According to DFT (PBEsol), SrMn2NAs [Cmcm] has a formation energy from the elements of -0.7 eV/atom.

At the rVV10 level, ThZnBr$_{6}$ [C2/m] shows a bulk elastic modulus of 21 GPa.

According to r2SCAN meta-GGA, Pt$_{5}$PdHf$_{2}$ [I4/mmm] has a formation energy from the elements of -1.1 eV/atom.

At the PET-OMAD-S (machine-learned potential) level, Ag$_{3}$Cu$_{3}$NbTa [P4mm] shows a minimum optical phonon frequency ω$_{min}$ at the Γ point (imaginary modes negative) of 45.04 cm^-1.

According to r2SCAN meta-GGA, SnCdSSe [P$\bar{6}$m2] (remark: doubtful: the gap is so narrow that the bands may be inverted) has a hole effective mass m$_{h}$* harmonically averaged over directions of 0.290 m₀.

At the r2SCAN+D3(BJ) level, Hf3ZrS8 [P-3m1] shows a cell volume per atom of 22 Å³ per atom.

At the SevenNet-l3i5 (machine-learned potential) level, Mo$_{4}$CoNb [Cmmm] shows a minimum optical phonon frequency ω$_{min}$ at the Γ point (imaginary modes negative) of 111.2 cm^-1.

At the DFT (PBEsol) level, AlNi$_{6}$Zr [P4/mmm] ((110) in-plane biaxial strain of -3%) shows a cell volume per atom of 11 Å³ per atom.

According to DFT-LDA, ZnSnBi2 [I-42d] (-1.5% uniaxial strain along [001]) has a cell volume per atom of 33 Å³ per atom.

According to r2SCAN+SOC, HfMo$_{3}$CN$_{3}$ [P4mm] (using the Ti$_{3}$HfCN$_{3}$ cell parameters) has a mean density of states in a window of roughly ±0.2 eV centred on E$_{F}$ of 0.540 states/eV per atom.

According to MS-PBEl, CuTi$_{4}$AgPt$_{4}$ [Pmm2] (remark: doubtful: it includes the strain energy of another functional's geometry) has an E$_{mix}$ (ref. Pt$_{4}$AgCu$_{5}$ and Pt$_{4}$AgTi$_{5}$, both Pmmm) of -42.96 meV/atom.

According to r2SCAN meta-GGA, TiPtSi [Pnma] has a cell volume per atom of 15 Å³ per atom.

According to DFT-LDA, RhRuBa$_{2}$Ge$_{2}$ [P$\bar{4}$m2] (ε_[100] = +1%, uniaxial) has a cell volume per atom of 24 Å³ per atom.

At the HISS level, InCuBaSi$_{2}$ [I$\bar{4}$m2] (using the BaCuAlSi$_{2}$ cell parameters) shows a calculated E$_{gap}$ of 0.0 eV.

According to PBEsol0, ZnO [F-43m] (+2.4% uniaxial strain along [001], other dimensions held) has a calculated E$_{gap}$ of 3.0 eV. Measurements on unstrained ZnO (zinc blende, F-43m) find a band gap of 3.27 eV.

According to HSE06 hybrid DFT, Mg$_{2}$Cd$_{2}$S$_{3}$Se [Pmm2] (3 GPa) has a calculated smallest direct gap of 2.986 eV.

According to PET-OMAD-S (machine-learned potential), TiTaSi$_{2}$As$_{2}$ [P4mm] has a minimum optical phonon frequency ω$_{min}$ at the Γ point (imaginary modes negative) of 113.2 cm^-1.

At the DFT (PBEsol) level, A15 PtTi$_{3}$ (+3% shear deformation between [001] and [110]) shows a minimum optical phonon frequency ω$_{min}$ at the Γ point (imaginary modes negative) of 115.3 cm^-1.

According to r2SCAN+D3(BJ)-ATM, HfZn$_{2}$SiO$_{6}$ [R3] has a hole effective mass m$_{h}$* harmonically averaged over directions of 3.008 m₀.

According to DFT (PBEsol), IrV$_{2}$C [R3m] (ε_[11$\bar{2}$0] = +0.5%, uniaxial) has a minimum optical phonon frequency ω$_{min}$ at the Γ point (imaginary modes negative) of 115.2 cm^-1.

According to TM, NbCo3Al2 [P4/mmm] has a mean density of states in a window of roughly ±0.4 eV centred on E$_{F}$ of 0.553 states/eV per atom.

At the PET-MAD-S 1.6 (machine-learned potential) level, CdZnZrSc [I4/mmm] shows a formation energy from the elements of -0.2 eV/atom.

According to HSE06 hybrid DFT, MgZnSe2 [Pmn21] has a calculated E$_{gap}$ of 2.9 eV.

At the GLLB-SC level, Zn$_{2}$HgMgSe$_{4}$ [P3m1] (using the MgHgZn$_{2}$S$_{4}$ cell parameters) shows a calculated E$_{gap}$ of 1.7 eV.

According to r2SCAN meta-GGA, Bi$_{3}$Ca$_{2}$ [Immm] has a calculated E$_{gap}$ of 0.0 eV.

According to DFT (PBEsol), Zn$_{4}$MgO$_{5}$ [I4/mmm] ((100) in-plane biaxial strain of +1.5%) has a strain energy of 4.047 meV/atom and an average of the two in-plane principal stresses (tension taken as positive) of 4.634 GPa.

At the SevenNet-0 (machine-learned potential) level, Nb$_{2}$Hf$_{2}$CN$_{3}$ [P4/mmm] shows a shear modulus (VRH average) of 101.0 GPa, an aggregate Young's modulus Y (VRH) of 270.7 GPa, an elastic modulus C$_{11}$ of 563.6 GPa, an elastic modulus C$_{12}$ of 166.2 GPa, an elastic modulus C$_{13}$ of 151.1 GPa and an elastic modulus C$_{33}$ of 495.6 GPa.

According to SCAN+rVV10, In$_{2}$SnSe$_{4}$ [R$\bar{3}$m] has a calculated E$_{gap}$ of 0.0 eV.

At the r2SCAN meta-GGA level, Cu2InAlS4 [I-42m] (-4.5% uniaxial strain along [001], other dimensions held) shows a strain energy of 13.65 meV/atom and a uniaxial stress σ (positive in tension) of -5.066 GPa.

According to HSE06 hybrid DFT, InPd$_{2}$Au$_{2}$ [C2/m] has a calculated E$_{gap}$ of 0.0 eV.

At the r2SCAN meta-GGA level, Sc2As [P-62m] shows a cell volume per atom of 20 Å³ per atom.

According to rSCAN, Nb3Pd [Pm-3n] has a mean density of states in a window of roughly ±0.2 eV centred on E$_{F}$ of 1.124 states/eV per atom.